DFT results

Lu2AgSn (Fm-3m), cell parameters taken from Y2AgSn by LDA -> density of states within about 0.2 eV of the Fermi energy 1.031 states/eV per atom, average band velocity magnitude at E_F 3.308 10⁵ m/s
PbBi2S4 (R-3m) by GAM (remark: doubtful: it includes the strain energy of another functional's geometry) -> formation enthalpy -0.3 eV/atom